compound & space group & case & functional & remark & result \\
\hline
magnesium cadmium telluride Mg$_3$CdTe$_4$ & P$\bar{4}$3m & palladium interstitial, ordered compound, μ$_i$ set to the pure elements & hybrid DFT (HSE06) & a lower state may be missing; a hybrid suits this metal reservoir poorly; not checked against measurements & E$_{form}$ (E$_F$ at midgap) 0.19 eV; stable charge state q at midgap E$_F$ 0.00 e; defect formation energy at the valence band maximum (q = +1) -0.28 eV; defect formation energy at the valence band maximum (q = 0) 0.19 eV \\
rhombohedral Sb2Te3 & R-3m & Ca on Sb's site, with the pure elements as reservoirs & hybrid DFT (HSE06) & an unsure finite-size correction; not checked against measurements & E$_{form}$ (E$_F$ at midgap) -3.29 eV; stable charge state q at midgap E$_F$ -1 e; defect formation energy at the valence band maximum (q = -1) -3.06 eV \\
gallium aluminum arsenide Ga$_7$AlAs$_8$ & F$\bar{4}$3m & boron replacing arsenic, ordered alloy, 16e Wyckoff site, 4-fold Ga coordination, average bond length 2.46 Å, chemical potentials of the pure elements & r2SCAN with HSE06 band edges & not checked against measurements & E$_{form}$ (E$_F$ at midgap) 2.36 eV; stable charge state q at midgap E$_F$ -2 e \\
gallium aluminum phosphide GaAl$_3$P$_4$ & P$\bar{4}$3m & sodium replacing gallium, ordered compound, μ$_i$ set to the pure elements & rev-vdW-DF2 with HSE06 band edges & not checked against measurements & E$_{form}$ (E$_F$ at midgap) 2.66 eV; stable charge state q at midgap E$_F$ -2 e \\
ferroelectric lithium metatantalate & R3c & palladium replacing tantalum, chemical potentials referenced to the elemental phases & r2SCAN with HSE06 band edges & not checked against measurements & E$_{form}$ (E$_F$ at midgap) 10.12 eV; stable charge state q at midgap E$_F$ -1 e \\
normal spinel magnesium aluminium oxide & - & scandium replacing magnesium, chemical potentials referenced to the elemental phases & rev-vdW-DF2 with HSE06 band edges & not checked against measurements & E$_{form}$ (E$_F$ at midgap) -1.18 eV; stable charge state q at midgap E$_F$ 1 e \\
monoclinic zirconium(IV) oxide & - & hydrogen interstitial, chemical potentials referenced to the elemental phases & hybrid DFT (HSE06) & a lower state may be missing; not checked against measurements & E$_{form}$ (E$_F$ at midgap) -0.14 eV \\
MgZnSe2 & P-4m2 & Si on Se's site, an ordered alloy, with the pure elements as reservoirs & rev-vdW-DF2 with HSE06 band edges & not checked against measurements & E$_{form}$ (E$_F$ at midgap) 4.36 eV; stable charge state q at midgap E$_F$ 0.00 e \\
indium aluminum arsenide InAl$_3$As$_4$ & P$\bar{4}$3m & potassium replacing aluminum, ordered compound, μ$_i$ set to the pure elements & hybrid DFT (HSE06) & not checked against measurements & E$_{form}$ (E$_F$ at midgap) 3.44 eV; stable charge state q at midgap E$_F$ -2 e; defect formation energy at the valence band maximum (q = +1) 3.47 eV; defect formation energy at the valence band maximum (q = 0) 3.77 eV; defect formation energy at the valence band maximum (q = -1) 4.52 eV; defect formation energy at the valence band maximum (q = -2) 5.59 eV \\
rhombohedral dibismuth tritelluride & R$\bar{3}$m & platinum replacing bismuth, chemical potentials referenced to the elemental phases & rev-vdW-DF2 with HSE06 band edges & not checked against measurements & E$_{form}$ (E$_F$ at midgap) 0.81 eV; stable charge state q at midgap E$_F$ 1 e \\
cubic gallium monophosphide & - & selenium replacing phosphorus, chemical potentials referenced to the elemental phases & hybrid DFT (HSE06) & not checked against measurements & E$_{form}$ (E$_F$ at midgap) 0.13 eV; stable charge state q at midgap E$_F$ 1 e; defect formation energy at the valence band maximum (q = +1) -1.00 eV; defect formation energy at the valence band maximum (q = 0) 1.19 eV \\
zincblende zinc monoselenide & F$\bar{4}$3m & lead replacing zinc, chemical potentials referenced to the elemental phases & hybrid DFT (HSE06) & not checked against measurements & E$_{form}$ (E$_F$ at midgap) 2.15 eV; stable charge state q at midgap E$_F$ 0.00 e; defect formation energy at the valence band maximum (q = +2) 0.70 eV; defect formation energy at the valence band maximum (q = +1) 1.17 eV; defect formation energy at the valence band maximum (q = 0) 2.15 eV \\
luzonite Ga3AlAs4 & P-43m & interstitial H, an ordered alloy, with the pure elements as reservoirs & r2SCAN with HSE06 band edges & a lower state may be missing; not checked against measurements & E$_{form}$ (E$_F$ at midgap) 1.46 eV; stable charge state q at midgap E$_F$ 1 e \\
wurtzite BeO & P63mc & Ir on Be's site, with the pure elements as reservoirs & hybrid DFT (HSE06) & a hybrid suits this metal reservoir poorly; not checked against measurements & E$_{form}$ (E$_F$ at midgap) 10.86 eV; stable charge state q at midgap E$_F$ 0.00 e; defect formation energy at the valence band maximum (q = +3) 3.87 eV; defect formation energy at the valence band maximum (q = +2) 4.71 eV; defect formation energy at the valence band maximum (q = +1) 6.89 eV; defect formation energy at the valence band maximum (q = 0) 10.86 eV \\
Al8 As7 Sb1 & F$\bar{4}$3m & hafnium replacing aluminum, ordered alloy, 16e Wyckoff site, 4-fold As coordination, average bond length 2.48 Å, chemical potentials of the pure elements & rev-vdW-DF2 with HSE06 band edges & not checked against measurements & E$_{form}$ (E$_F$ at midgap) 0.94 eV; stable charge state q at midgap E$_F$ 1 e \\
gallium aluminum phosphide Ga$_3$AlP$_4$ & P$\bar{4}$3m & silicon replacing gallium, ordered compound, μ$_i$ set to the pure elements & r2SCAN with HSE06 band edges & not checked against measurements & E$_{form}$ (E$_F$ at midgap) 0.86 eV; stable charge state q at midgap E$_F$ 1 e \\